Crystal  Case  Functional  Remark  Result
H<sub>2</sub>S adsorbed on the (0001) face of β-Si<sub>3</sub>N<sub>4</sub> carrying 6.0 × 10¹⁴ cm⁻² OH and 6.0 × 10¹⁴ cm⁻² NH  coverage 0.67 per nm², intact  r2SCAN+rVV10  the surface is metastable, as it has a lower form  Bader charge on the adsorbate (net, positive for electron loss) 0.03 e; ΔE<sub>vac</sub> on adsorption -0.04 eV
Ruddlesden-Popper Sr<sub>4</sub>Ti<sub>3</sub>O<sub>10</sub> with Ti-site Sn substitution (x = 1/2 per formula unit)  stress-free, space group C2/m, the ideal Ruddlesden-Popper cell's axes a ≤ b  r2SCAN+rVV10  not checked against measurements  lattice parameter a 3.906 angstrom; b 3.906 angstrom; c lattice parameter 28.327 angstrom; V per formula unit 216.08 Å^3; average bond angle at anions shared by neighboring octahedra 173.8 degrees
clean (110) facet of W  reaction [C2H6N]* + HfI4 → I* + [C2H6N]HfI3 at a full inhibitor layer of bis(dimethylamino)dimethylsilane (bound by SiMe2(NMe2)2 → SiC4H12N* + C2H6N*; 1.3 per nm²), 1.48 nm² cell, gas at 10 Pa  transition-state theory on optB88-vdW//r2SCAN+rVV10  not checked against measurements; an unconfirmed saddle; with estimated vibrations  log10 of the net rate per site in s⁻¹ at 150 °C, for this reaction in the absence of competing ones -3.8; log10 of the net rate per site in s⁻¹ at 250 °C, for this reaction in the absence of competing ones -3.3; log10 of the net rate per site in s⁻¹ at 350 °C, for this reaction in the absence of competing ones -3.0
HF* → F* + H* on Al/Ir-terminated IrAl(110)  -  optB88-vdW//rev-vdW-DF2  the same calculation in rev-vdW-DF2 missed its lab check  barrier height from the adsorbed reactant to the transition state 0.03 eV; transition-state energy referenced to the vapour-phase reactant -0.26 eV
α-cristobalite SiO<sub>2</sub> (101) with silanol number α<sub>OH</sub> = 4.9 nm⁻² (single silanols)  C atom (in C2H6GaO; bonded to 3 H and C) of the adsorbed product of the step O-GaEt2* + H2O → O-GaEt(OH)* + C2H6 (earlier: GaEt3 binds at O-H and loses Et as C2H6), coverage 0.61 per nm²  r2SCAN+rVV10  the product may have lower forms  C–H bond length 1.09 angstrom; C–C bond length 1.53 angstrom; perpendicular height above the outermost heavy atom of the adsorbate-free substrate 1.7 angstrom
elementary step C<sub>2</sub>H<sub>5</sub>* + O* → C<sub>2</sub>H<sub>4</sub>* + OH* on Rh(111)  -  r2SCAN+rVV10//rev-vdW-DF2  the same calculation in rev-vdW-DF2 missed its lab check; the slab's lower magnetic state isn't used  activation barrier with respect to the separately adsorbed reactants 1.05 eV
ferroelectric orthorhombic HfO<sub>2</sub>  hafnium vacancy, net spin 1 μB at charge -3 and 0 μB at charge -4, in a metastable form at charge -4  DD-r2SCAN  one charge is never the lowest (negative U); such values missed their lab check  PL FWHM (0 K, electron capture, initial charge -3) 0.59 eV; free-to-bound emission linewidth at 0 K (hole capture in charge state -4) 0.50 eV
4H-SiC/SiO<sub>2</sub> heterostructure formed on the polar faces  O atom (bonded to 2 Si at 1.58 to 1.84 Å with an angle of 115°; 1.8 Å from the defect's centre; 3.0 Å into the amorphous SiO2 from the interface at the Si face (0001) of 4H-SiC) at a Si dangling bond (backed by three O) (charge -1; 4.7 Å into the amorphous SiO2 from the interface at the Si face (0001) of 4H-SiC) in a stack  r2SCAN ΔSCF on HSE06 geometries  atoms' shifts narrowly missed their lab check; one small model of the interface  E<sub>B</sub>(O 1s, with defect) − E<sub>B</sub>(O 1s, same atom without defect) -2.45 eV
w-Ga<sub>0.75</sub>Sc<sub>0.25</sub>N:B with B at 4.17% of cation sites  stress-free, one quasi-random Ga34Sc12B2N48 cell, uniform polarization reversal through the layered hexagonal structure  GGA-PBEsol  not checked against measurements  polarization reversal barrier 238.8 meV per formula unit; reaction energy of polarization switching, E<sub>final</sub> − E<sub>initial</sub>, without dopant rearrangement -0.6 meV per formula unit
SiClN(CH<sub>3</sub>)<sub>2</sub>(ads) → SiN(CH<sub>3</sub>)<sub>2</sub>(ads) + Cl(ads) on NiSi(111) with mixed Ni/Si termination  -  r2SCAN+rVV10//rev-vdW-DF2  the same calculation in rev-vdW-DF2 missed its lab check; the surface itself rearranges  barrier height from the adsorbed reactant to the transition state 0.63 eV
cubic Y<sub>2</sub>O<sub>3</sub>  hydrogen interstitial, charge 0, spin 1/2, about C3 symmetry, nucleus: O with 4 Y at 2.26 to 2.32 Å and 1 H at 2.51 Å, 2.51 Å from the atom with the most spin, mean of 3 alike  r2SCAN on HSE06 geometries  this charge is never the stable one  ¹⁷O NQCC -1.04 MHz; ∫(ρ↑ − ρ↓) dV over the atom's Voronoi cell 0.052 electrons
amorphous multicomponent oxide with In, Ga and Zn cations in a mole ratio of 4:1:1  In atom (bonded to 6 O at 2.10 to 2.26 Å), defect-free, quenched sample 2  LAK on r2SCAN geometries  such values missed their lab check, which had only other elements; a learned potential made the glass  ¹¹⁵In quadrupolar coupling constant C_Q 137 MHz
alpha-AlF<sub>3</sub>  indium atom occupying an aluminum lattice site  r2SCAN with HSE06 band edges  -  highest stable defect charge state 0.00 e; lower limit of the stable charge states -2 e
H–Si(111) (one Si–H bond per surface Si)  band of the antisymmetric Hf-N stretch of N bonded to two C and Hf (mixed with the rock of CH3 bonded to C; skeletal bend at N bonded to two C and Hf; one mode per cell) at the reacting site after the step Si-H* + Hf(NEtMe)4 → Si-Hf(NEtMe)3* + HNEtMe, 1.2 nm² cell  GGA-PBEsol  not checked against measurements; the product may have lower forms  absolute IR intensity A per cell (E-field perpendicular to the surface) 0.0 km/mol
bare IrO2(110)  etch step HF(g) → F (on 1 Ir) + H (on 1 O) (HF splitting its H-F bond, starting over Ir and O), 1.20 nm² cell  r2SCAN+rVV10  not checked against measurements; no saddle was found  energy barrier from the start of the reaction path 0.00 eV
Zr on W's site beside O on Se's site in free-standing monolayer 2H-WSe2  -  HSE06  a lower bound, as the guest's own compounds aren't counted; not checked against measurements  ΔE<sub>f</sub>(D⁰) for W-rich growth, with hcp Zr and O<sub>2</sub> gas as the Zr and O reservoirs -3.83 eV; ΔE<sub>f</sub>(D⁰) for Se-rich growth, with hcp Zr and O<sub>2</sub> gas as the Zr and O reservoirs -4.81 eV
amorphous TiO2 with 4.1 OH per nm²  reaction O-H* + Ru(EtCp)2 → O-Ru(EtCp)* + EtCpH (Ru(EtCp)2 = bis(ethylcyclopentadienyl)ruthenium) at a full inhibitor layer of butylphosphonic acid (bound by BuPO3H2 + OH* → PC4H10O3* + H2O; 3.4 per nm²), 1.46 nm² cell  optB88-vdW//r2SCAN+rVV10  not checked against measurements; from a constrained structure, not a true saddle; its electronic state is in doubt; one patch of a glass that a learned potential made  transition-state level, with the zero of energy at the separated reactants 7.95 eV; activation energy from the adsorbed state 9.13 eV; transition-state energy difference between the inhibited and uninhibited surfaces (inhibited − uninhibited, each at its best site) 7.92 eV
4H-SiC  fluorine interstitial, 4H polytype, charge -1, no free-carrier scattering, 1e20 defects/cm³  r2SCAN + T-matrix and Boltzmann transport  this method missed its lab check on dopants that give free carriers; the defect's scattering is probably a little low  avg. phonon-defect scattering rate (ΔIFC only, f = 2 THz) 0.095 ns⁻¹; avg. phonon-defect scattering rate (ΔIFC only, f = 3 THz) 0.46 ns⁻¹; avg. phonon-defect scattering rate (ΔIFC only, f = 4 THz) 1.4 ns⁻¹; avg. phonon-defect scattering rate (ΔIFC only, f = 6 THz) 6.6 ns⁻¹; avg. phonon-defect scattering rate (ΔIFC only, f = 8 THz) 24 ns⁻¹; avg. phonon-defect scattering rate (ΔIFC only, f = 12 THz) 29 ns⁻¹
polar orthorhombic (Pca21) ZrO2 with La on 6.25% of the cation sites and Ta on 6.25% of the cation sites  stress-free, one quasi-random Zr28La2Ta2O64 cell  r2SCAN+rVV10  not checked against measurements  isotropic aggregate bulk modulus, (K<sub>V</sub> + K<sub>R</sub>)/2 200 GPa; G<sub>H</sub> 101 GPa
gaseous ICN  name: cyanogen iodide  binary-encounter-Bethe (BEB) theory on Hartree-Fock orbitals with an ωB97M-V threshold  not checked against measurements  ionization rate constant K<sub>iz</sub> for Maxwellian electrons at T<sub>e</sub> = 2 eV 1.9e-16 m³/s; ionization rate constant K<sub>iz</sub> for Maxwellian electrons at T<sub>e</sub> = 3 eV 1.7e-15 m³/s; ionization rate constant K<sub>iz</sub> for Maxwellian electrons at T<sub>e</sub> = 5 eV 1.1e-14 m³/s; ionization rate constant K<sub>iz</sub> for Maxwellian electrons at T<sub>e</sub> = 10 eV 5.5e-14 m³/s
gas-phase electron-impact dissociative ionization GaBr<sub>3</sub>(CO) + e⁻ → CO⁺ + GaBr<sub>3</sub> + 2e⁻  -  ωB97M-V//ωB97X-D3(BJ)  not checked against measurements  thermochemical onset at 0 K 14.46 eV
gas-phase dissociative ionization e⁻ + EtCOMe → CH3CH2CO⁺ + CH3 + 2 e⁻  parent molecule: 2-butanone  CCSD(T)//ωB97X-D3(BJ)  -  thermochemical onset at 0 K 10.31 eV
reaction Ti(N(CH3)2)* + H* → Ti* + HN(CH3)2* on Al-terminated γ-TiAl(110)  -  RPBE//rev-vdW-DF2  this method puts whole depositions too far uphill  reaction energy for separately adsorbed reactants and products 0.70 eV
amorphous In-Ga-Zn oxide (In:Ga:Zn = 5:1:6)  Ga atom (with a share of the trapped electrons; neighbours O at 1.96, 1.97 and 1.99 Å; nearest metal Zn at 2.54 Å; 1.52 Å from the defect) at an O vacancy (charge 0; the missing O was bonded to 1 In, 1 Ga and 1 Zn; nearest metals Ga at 1.5 Å, Zn at 1.7 Å, In at 2.4 Å, Zn at 3.2 Å and In at 3.7 Å)  LAK on r2SCAN geometries  such values missed their lab check; a learned potential made the glass  ⁷¹Ga quadrupole coupling constant (C_Q) -23.1 MHz; η (EFG) 0.85